Simulation summary

compound & symmetry & system & method & remark & result \\
\hline
La$_8$As$_3$PSe$_4$ & R$\bar{3}$m & point defect P$_{\mathrm{As}}^{×}$, relative to the pure elements, supercell of 32 atoms & DFT (PBEsol) & - & E$_f$ -0.14 eV \\
ordered Mg$_{1.5}$Zn$_{0.5}$IrSi & P3m1 & point defect Mn$_{\mathrm{Mg}}$ (next to 4 Ir, 4 Mg and 3 Si), substituted fraction x = 1/12 & r2SCAN meta-GGA & - & substitution energy E$_{sub}$ 0.36 eV \\
Ti2Pt3Cu3 & R32 & (10-10) surface, 6.1 Å film & r2SCAN+rVV10 & - & workfunction 4.59 eV \\
Cd$_2$BeO$_3$ & Cmc2$_1$ & (110)-oriented surface, 10.0 Å thick film & HSE12 & - & theoretical E$_g$ 2.19 eV \\
ordered PtS$_{0.2}$Se$_{1.6}$Te$_{0.2}$ & P3m1 & point defect V$_{\mathrm{Pt}}^{×}$ (site 5 of 5), relative to the pure elements, supercell of 45 atoms & rev-vdW-DF2 & - & E$_f$ 1.89 eV \\
BaAgF5 & P-1 & Cl substituting for F (site 2 of 5), 1 in 20 & r2SCAN meta-GGA & - & length of lattice vector a 4.403 Å; cell length b 6.954 Å; length of lattice vector c 7.868 Å; mean dopant–nearest-neighbour distance 2.228 Å; change in cell volume per atom 5.057 % \\
Cu$_2$PdHf$_2$ & P4/mbm & - & DFT (PBEsol) & - & enthalpy of formation -0.33 eV per atom \\
TaHfB$_4$ & P6/mmm & - & AM05 & doubtful & near-Fermi-level density of states (DOS, window half-width ≈ 0.4 eV) 0.236 states/eV per atom \\